Calculated properties

Within HSE06 on r2SCAN+rVV10 geometries, orthorhombic HfO2 (space group Pbca, antipolar) (lattice-matched to the polar phase's (101) plane under -3% biaxial strain, in its own preferred orientation by energy) (remark: not checked against measurements) is found to have a relative energy (polar Pca2_1 film = 0) of -29.6 meV per formula unit.